Calculated properties

AsPdSr (P6₃/mmc, hexagonal) was studied in phonons alone in PBEsol, at 300 K, where its 300 K mean free path of conduction electrons equals 4.5 nm.
O₂TlY (R3̄m, rhombohedral) was studied in r2SCAN, where its mass per unit volume equals 8.00 g cm⁻³ and its cohesive energy equals 5.54 eV per atom.
As₂AuCd₄Cs (R3̄m, rhombohedral) was studied in r2SCAN, where its mass per unit volume equals 6.82 g cm⁻³, its signed distance to the hull of all other phases (positive above) equals 8 meV atom⁻¹, its cohesive energy equals 2.12 eV per atom and its density of states at the Fermi level equals 0.10 per eV per atom.
Within r2SCAN, BeCa₂O₇Si₂ (P4̄2₁m, tetragonal) is found to have an electron density-of-states effective mass of 0.52 m0, a smallest principal value of the conduction-band effective mass tensor of 0.50 m0, a m*e along the heaviest axis of 0.58 m0, an energy of the next band above the CBM at the same k-point, relative to the CBM of 1.42 eV, a valence-band DOS effective mass of 11.84 m0 and a minimum eigenvalue of the hole effective-mass tensor of 2.98 m0.
Within at 0 K, r²SCAN, Ag2TaNbO6 (P21) is found to have a maximum rij^S of 95.32 pm/V, a maximum clamped electro-optic figure of merit n³r of 1417.6 pm/V and a maximum clamped n³r/ε (ε along the applied field) of 10.00 pm/V.
NSSc₂ (P6₃/mmc, hexagonal) was studied in r2SCAN, where its mass per unit volume equals 3.93 g cm⁻³, its signed distance to the hull of all other phases (positive above) equals 36 meV atom⁻¹, its cohesive energy equals 6.07 eV per atom and its density of states at the Fermi level equals 0.42 per eV per atom.
Within r2SCAN, Ga₂N₄TiZn (P4̄2m, tetragonal) (temperature: 300) is found to have a highest principal lattice thermal conductivity (LTC) at 300 K from an r2SCAN phonon BTE calculation of 64.72 W/mK, an average lattice thermal conductivity κL at 300 K without isotope scattering (Boltzmann transport equation, r2SCAN) of 66.81 W/mK, a r2SCAN BTE 4ph share of heat-carrying phonon scattering at T = 300 K of 4 % and a Λ50 at 300 K (phonon BTE, r2SCAN) of 248.5 nm.
Within phonons alone in r²SCAN, at 300 K, MgRh₂Ti (Fm3̄m, cubic) is found to have a mean free path of conduction electrons at 300 K with the r2SCAN meta-GGA of 36.7 nm.